| formula | symmetry | case | method | electronic density of states near the Fermi level (within about 0.2 eV) [states/eV per atom] |
|---|---|---|---|---|
| CoPtAl5 | Cm | on the lattice of CoNiAl5 | HISS+SOC | 0.230 |